r2SCAN predicts that Ba₂Zn₅O₇ (space group Pmn2₁) has a bulk modulus K of 95 GPa.

r2SCAN predicts that RuOsSi3 (space group Pbcn) has a bulk modulus K of 228 GPa.

r2SCAN gives LiY₂MgSn₂Bi₂ (space group P4̄m2) a bulk modulus K of 53 GPa.

r²SCAN+rVV10 gives GeMo₄Se₈ (space group F4̄3m) a bulk modulus K of 86 GPa.

r2SCAN gives Ca₂AgO₃ (space group Immm) a bulk modulus K of 111 GPa.

r2SCAN predicts that Mg₄Ti₂Ta₃N₉ (space group P3̄m1) has a bulk modulus K of 235 GPa.

r2SCAN predicts that Zn₂SnSiP₄ (space group I4̄) has a bulk modulus K of 82 GPa.

r²SCAN+rVV10 predicts that HfOS (space group P2₁3) has a bulk modulus K of 156 GPa.

r2SCAN predicts that Zr2BN (space group Cmcm) has a bulk modulus K of 210 GPa.

r2SCAN gives Ag₂GaAlTe₄ (space group I4̄2m) a bulk modulus K of 47 GPa.

r²SCAN+U predicts that CdV₂O₆ (space group Pbcn) has a bulk modulus K of 135 GPa.

r2SCAN predicts that Ti₄VN₄ (space group I4/m) has a bulk modulus K of 226 GPa.